Simulation summary

formula & space group & functional & mean energy of the longitudinal polar phonons [meV] \\
\hline
PtSn3S8 & R-3m & r2SCAN+rVV10 and r2SCAN & 31 \\
GaSiAsS & P3m1 & r2SCAN+rVV10 and r2SCAN & 40 \\